DFT results

transition-state theory on RPBE with r2SCAN+rVV10's prefactor gives an isolated Ru adatom on Cu(100) with 25% Si in the top layer (remark: not checked against measurements; the adatom is metastable, as it's lower once it enters or rearranges the surface; functionals disagree on its spin; the added element's arrangement is assumed; the prefactor is assumed, and may be tenfold off; only a scale, as the barrier is under 3 kT) a rate constant k_ex(25 °C) per path for exchange with a surface atom of 6.9e+11 s⁻¹, a rate constant k_ex(100 °C) per path for exchange with a surface atom of 9.8e+11 s⁻¹, a rate constant k_ex(250 °C) per path for exchange with a surface atom of 1.5e+12 s⁻¹ and a rate constant k_ex(400 °C) per path for exchange with a surface atom of 1.9e+12 s⁻¹.